Computed values

- Rb2TlCoCl6 (Fm-3m), nonmagnetic calculation: r²SCAN+rVV10 density 3.94 g/cm3, cohesive energy per atom 3.24 eV atom⁻¹
- Na2La2O2I5 (C2/m): DFT (r2SCAN) V/N 30.9 Å3/atom
- LiCN (P63mc): DFT (r2SCAN) density 1.18 g/cm3, cohesive energy per atom 4.88 eV atom⁻¹ [expt.: LiCN (orthorhombic, Pnma): density = 1.0755 g/cm³]
- Cs4BSe2I3 (P2/m): hybrid DFT (HSE06) computed bandgap energy 4.11 eV
- Ca3NF3 (Pm-3m): PBEsol, harmonic softest optical mode frequency at q = 0 in GGA-PBEsol (negative if unstable) 140 cm⁻¹, ω_max(Γ) (PBEsol, no NAC) 365 cm⁻¹, lowest cell-doubling zone-boundary phonon frequency from PBEsol (imaginary frequencies given as negative) 97 cm⁻¹, most negative phonon frequency (PBEsol, 0 if no imaginary modes) 0 cm⁻¹, PBEsol highest phonon frequency ω_max 536 cm⁻¹, ⟨ω_ph⟩ from PBEsol 248 cm⁻¹
- LiSr2Mg2N3 (P3m1): DFT (r2SCAN) V/N 14.3 Å3/atom
- Tc2OsC (P-3m1): DFT (r2SCAN) E_f -0.06 eV atom⁻¹
- orthorhombic LuAlO3, gap: G0W0, wavelength: 589, thickness: 500: DFT (r2SCAN) computed Kane energy parameter of the lowest vertical band-to-band transition 2.53 eV
- Fr2TeAt6 (Fm-3m): r²SCAN+rVV10 V/N 48.0 Å3/atom
- TaNb2WS8 (Cm): r²SCAN+rVV10 net magnetization 0.08 μB per atom
- Sr2VMoO6 (Fmm2): r²SCAN+U net magnetization 0.00 μB per atom
- LuSI (Pmmn): r²SCANh computed direct band gap 3.63 eV, density 5.41 g/cm3, energy relative to competing phases -26 meV per atom [expt.: LuSI (hexagonal): density = 5.7 g/cm³ (X-ray density)]
- BaZn(CO3)F2 (P63/m): DFT (r2SCAN) density 4.99 g/cm3, cohesive energy per atom 5.25 eV atom⁻¹
- β-NiO(OH): r²SCAN+rVV10 density 4.65 g/cm3, energy relative to competing phases 26 meV per atom, cohesive energy per atom 4.33 eV atom⁻¹ [expt.: NiO(OH) (β): density = 4.68 g/cm³]
- Ba2PdO2Cl2 (I4/mmm): hybrid DFT (HSE06) computed direct band gap 1.51 eV
- Sr(OH)F (Cm): r²SCAN+rVV10 E_f -2.81 eV atom⁻¹